{"compound": "U5N6S4", "space_group": "I4/mmm", "system": "anion: S", "method": "r2SCAN", "hydrolysis reaction energy ΔE for H2S generation [eV per H₂O]": -1.05}